DFT results

YInTe₂ (P3m1, no. 156) by r²SCAN → r2SCAN-calculated gap in the absence of spin-orbit effects 0.78 eV
Rb3U3NpS8 (R-3m) by r²SCAN+rVV10 → per-atom electron population of the occupied Np(5f) states 4.1, centre of gravity of the occupied Np 5f states with respect to the Fermi energy -1.15 eV, per-atom electron population of the occupied S(3p) states 4.7, centre of gravity of the occupied S 3p states with respect to the Fermi energy -3.73 eV
C₁₂H₁₆Br₂N₂Na₂O₇S₂ (C2, no. 5) by r²SCAN+rVV10 → closest O–H contact distance 0.97 Å, closest C–H contact distance 1.08 Å, nearest-neighbour spacing d(C–C) 1.39 Å, closest O–S contact distance 1.45 Å, closest N–S contact distance 1.59 Å, closest N–Br contact distance 1.90 Å
Mg₃IrH₅ (C2, no. 5) by r²SCAN shifted to the HSE06 gap → calculated E_onset − Eg 1.40 eV, direct absorption onset at α = 10 μm⁻¹ 1.95 eV, maximum theoretical PV efficiency for a 0.5-micrometer-thick absorber (direct absorption only) 2.3 %
Tb₃Ni₆Al₂ (Im3̄m, no. 229) by r²SCAN → imaginary part of the interband dielectric function at 3 eV 10, imaginary part of the interband dielectric function at 5 eV 6.2
KAmSiS₄ (P2₁, no. 4) by r²SCAN+rVV10 → effective mass of holes in the b direction 1.4 mₑ, hole effective mass along the a axis 16 mₑ
RhCuZnGa (Pmmm, no. 47) by r²SCAN → small-sphere absorption in water over the 400–700 nm range 23 μm²/μm³, small-sphere absorption in water over the 700–1350 nm range 5.8 μm²/μm³
Tl₃GdBr₆ (C2, no. 5) by r²SCAN+rVV10 → zz component of the Gd electric-field-gradient tensor in its principal axis system 1.03 ×10²¹ V/m², EFG asymmetry parameter η at the Gd site 0.82, Gd NQCC (absolute value) 31.6 MHz, position of the highest-frequency peak in the gadolinium NQR spectrum 17.5 MHz
Ni₂Pd₅Pt₂ (C2/m, no. 12) by r²SCAN → ρλ product along the least favorable axis 11.6 ×10⁻¹⁶ Ω m², spin polarization of the current 16 %
Sr₂CoUO₆ (P2₁/c, no. 14) by HSE06 → calculated electronic band gap 2.99 eV
V₅GaSi₂ (I4/mcm, no. 140) by r²SCAN → L* (CIELAB colour) 77, CIELAB red-green coordinate a* 0.00, b* (CIELAB color) 1, C* 1
monoclinic Ag₃VO₄ by r²SCAN → per-atom electron population of the occupied Ag(4d) states 9.8, normalized first moment of the occupied Ag 4d projected density of states about the VBM -2.87 eV, per-atom electron population of the occupied V(3d) states 3.0, normalized first moment of the occupied V 3d projected density of states about the VBM -4.55 eV, per-atom electron population of the occupied O(2p) states 4.9, normalized first moment of the occupied O 2p projected density of states about the VBM -4.05 eV
Cu2HfSeS2 (C2/m) by r²SCAN → normalized first moment of the occupied S 3p projected density of states about the VBM -4.24 eV
Cu₃ScTe₃ (R3̄, no. 148) by r²SCAN → per-atom electron population of the occupied Te(5p) states 4.7, normalized first moment of the occupied Te 5p projected density of states about the VBM -3.74 eV
KAs₄O₆I (P6/mmm, no. 191) by r²SCAN + SOC → valence-band spin splitting 0.00 meV, valence-band spin-splitting strength αv 0.00 eV Å, SOC-induced conduction-band spin splitting 0.00 meV, spin-splitting parameter α of the conduction band 0.00 eV Å
CaLa₃Zn₃ (Cmmm, no. 65) by r²SCAN → cell volume per atom 28.1 Å³/atom